Calculated properties

## the gas-phase dissociative electron attachment e⁻ + CoCp(C2Me2) → Co(C2Me2)⁻ + Cp, C2Me2: 2-butyne
ωB97M-V//ωB97X-D3(BJ) results
remark: not checked against measurements; a ground state's spin is unsure
thermodynamic threshold (T = 0 K): 3.64 eV

## dissociative ionization of SnH3(hmds) in the gas phase forming the SnH3⁺ fragment ion, neutral bis(trimethylsilyl)amido and 2 electrons, hmds: bis(trimethylsilyl)amido
r2SCAN-D4//ωB97X-D3(BJ) results
remark: not checked against measurements
thermodynamic threshold (T = 0 K): 10.85 eV

## the gas-phase ion-pair formation e⁻ + BCl2(hmds) → BCl2⁻ + hmds⁺ (rearranged) + e⁻, hmds: bis(trimethylsilyl)amido
B2GP-PLYP-D3(BJ)//ωB97X-D3(BJ) results
remark: not checked against measurements
thermodynamic threshold (T = 0 K): 9.97 eV

## gas-phase dissociative electron attachment e⁻ + S(OEt)2 → S(OEt) + OEt⁻
B2GP-PLYP-D3(BJ)//ωB97X-D3(BJ) results
remark: not checked against measurements
thermodynamic threshold (T = 0 K): 1.03 eV

## the gas-phase ion-pair formation e⁻ + TiCl3(OEt) → TiCl3⁻ + OEt⁺ (rearranged) + e⁻
CCSD(T)//ωB97X-D3(BJ) results
remark: not checked against measurements; some of this molecule's thresholds have a large triples correction
thermodynamic threshold (T = 0 K): 8.72 eV

## the gas-phase dissociative ionization e⁻ + S(OEt)2 → S(OEt)⁺ + OEt + 2 e⁻
PBE0-D3(BJ)//ωB97X-D3(BJ) results
remark: not checked against measurements; a structure keeps a stray imaginary mode
thermodynamic threshold (T = 0 K): 11.13 eV

## the gas-phase dissociative ionization e⁻ + AsMe2(OiPr) → AsMe2 + OiPr⁺ (rearranged) + 2 e⁻
CCSD(T)//ωB97X-D3(BJ) results
remark: not checked against measurements
thermodynamic threshold (T = 0 K): 8.90 eV

## the gas-phase dissociative ionization e⁻ + Ti(vinyl)(NMe2)3 → Ti(vinyl)(NMe2)2 + NMe2⁺ (rearranged) + 2 e⁻
ωB97M-V//ωB97X-D3(BJ) results
remark: not checked against measurements
thermodynamic threshold (T = 0 K): 9.05 eV

## gas-phase dissociative ionization e⁻ + Ti(NHMe)(NMe2)3 → Ti(NHMe)(NMe2)2⁺ + NMe2 + 2 e⁻
PBE0-D3(BJ)//ωB97X-D3(BJ) results
remark: not checked against measurements
thermodynamic threshold (T = 0 K): 8.90 eV

## gas-phase ion-pair formation e⁻ + CoH(iPr-amd) → CoH⁻ + iPr-amd⁺ (rearranged) + e⁻, iPr-amd: N,N'-diisopropylacetamidinato
r2SCAN-D4//ωB97X-D3(BJ) results
remark: not checked against measurements; a ground state's spin is unsure
thermodynamic threshold (T = 0 K): 8.39 eV

## ion-pair production in the gas phase (e + WOCl4(OH2) → H2O⁺ + WOCl4⁻ + e)
CCSD(T)//ωB97X-D3(BJ) results
remark: not checked against measurements; some of this molecule's thresholds have a large triples correction
thermodynamic threshold (T = 0 K): 9.44 eV

## gas-phase dissociative ionization e⁻ + SePhCl → SePh⁺ + Cl + 2 e⁻
ωB97M-V//ωB97X-D3(BJ) results
remark: not checked against measurements
thermodynamic threshold (T = 0 K): 10.73 eV

## the gas-phase dissociative electron attachment e⁻ + SeMe(OSiMe3) → SeMe + OSiMe3⁻
ωB97M-V//ωB97X-D3(BJ) results
remark: not checked against measurements
thermodynamic threshold (T = 0 K): -0.14 eV

## gas-phase dissociative ionization e⁻ + Se(NH2)(NHtBu) → Se(NH2) + NHtBu⁺ (rearranged) + 2 e⁻
ωB97M-V//ωB97X-D3(BJ) results
remark: not checked against measurements
thermodynamic threshold (T = 0 K): 7.07 eV

## electron-impact ion-pair formation from gas-phase C2F5CH=CH2 giving CF3CFCHCH2⁺ and F⁻, parent molecule: 3,3,4,4,4-pentafluoro-1-butene
CCSD(T)//ωB97X-D3(BJ) results
remark: not checked against measurements
thermodynamic threshold (T = 0 K): 9.64 eV

## gas-phase dissociative electron attachment e⁻ + NbCl4(OtBu) → NbCl4 + OtBu⁻
PBE0-D3(BJ)//ωB97X-D3(BJ) results
remark: not checked against measurements
thermodynamic threshold (T = 0 K): 1.68 eV